With transition-state theory on ωB97M-V//r2SCAN+rVV10 with a CCSD(T) cluster correction, we obtain for the etch step (*Si)2SiF2 + HCl(g) → (*Si)SiClF2 + *SiH (HCl breaking the Si-Si back bond; once the site has reacted with 1 HF) on Si(111):H with one H per top Si (1.15 nm² cell) (remark: r2SCAN+rVV10 missed its lab check on barriers) a log10 of the pseudo-first-order rate constant in s⁻¹ per free site, from the gas at 1 Torr and 25 °C of -24.1, a log10 of the pseudo-first-order rate constant in s⁻¹ per free site, from the gas at 1 Torr and 250 °C of -12.6, a log10 of the pseudo-first-order rate constant in s⁻¹ per free site, from the gas at 1 Torr and 600 °C of -6.4, a log10 of the rate constant (s⁻¹) from the adsorbed state at 25 °C of -17.6 and a log10 of the rate constant (s⁻¹) from the adsorbed state at 250 °C of -5.1. With transition-state theory on HSE06-D3(BJ)//r2SCAN+rVV10 with a CCSD(T) cluster correction, we obtain for the etch step (*O)2Si(CH3)2 + H2O(g) → (*O)2Si(CH3)(OH) + CH4(g) (H2O replacing CH3) on amorphous SiO$_2$ with a surface Si-CH$_3$ density of 4.1 nm⁻² (at the Si that starts bonded to O at 1.64, O at 1.65, C at 1.84 and C at 1.85 Å, whose 1.85 Å bond breaks, 1.45 nm² cell) (remark: r2SCAN+rVV10 missed its lab check on barriers; may include the release of crowding strain; one patch of a glass that a learned potential made; one site of one small amorphous model) a common logarithm of the rate in s⁻¹ per empty site for crossing the barrier from the gas at 1 Torr and 25 °C of -33.5, a common logarithm of the rate in s⁻¹ per empty site for crossing the barrier from the gas at 1 Torr and 250 °C of -18.3, a common logarithm of the rate in s⁻¹ per empty site for crossing the barrier from the gas at 1 Torr and 600 °C of -10.0, a log10 of the rate constant in s⁻¹ for reaction from the adsorbed state at 25 °C of -29.1, a log10 of the rate constant in s⁻¹ for reaction from the adsorbed state at 250 °C of -12.0 and a log10 of the rate constant in s⁻¹ for reaction from the adsorbed state at 600 °C of -2.9.